First-principles data

We ran DFT-PBEsol on tetragonal V8Ir [I4/mmm] and found that its density of states within about 0.2 eV of the Fermi level is 1.079 states/eV per atom.

We ran HISS on Ti2CuAg3 [P-6m2] and found that its density of states within about 0.4 eV of the Fermi level is 0.569 states/eV per atom, its highest zone-centre vibration of the computed cell is 237.2 cm⁻¹ and its energy of mixing from TiCu2 and TiAg2 in the P6/mmm structure is 29.21 meV/atom.

We ran SOGGA on tetragonal TiNbMoAl5 [P4/mmm] and found that its volume is 15.5 Å³/atom.

When monoclinic CoCu4 [C2/m] is calculated with DFT-r2SCAN, the volume is 11.3 Å³/atom.